Calculated properties

1. GaN(10-10) slab [P6cc, #184]: r²SCAN VBM depth below vacuum 5.82 eV; vs lab value: GaN (P63mc): ionisation energy 7.5 eV (p-type; sum of electron affinity and band gap)
2. Mg2IrO4(101) slab [Imma, #74]: r²SCAN VBM depth below vacuum 3.06 eV
3. Ca2AsI(0001) slab [R-3m, #166]: r²SCAN VBM depth below vacuum 4.96 eV
4. Ba3SiO5(112) slab [I4/mcm, #140]: r²SCAN VBM depth below vacuum 2.48 eV
5. K16Hg5Te8 [P4/mmm], (101) surface: r²SCAN VBM depth below vacuum 3.34 eV
6. Bi2S(001) slab [P2/m, #10]: r²SCAN+rVV10 VBM depth below vacuum 4.89 eV
7. α-Bi2O3(010) slab: r²SCAN VBM depth below vacuum 5.26 eV
8. cubic InN(110) slab: r²SCAN+rVV10 VBM depth below vacuum 5.33 eV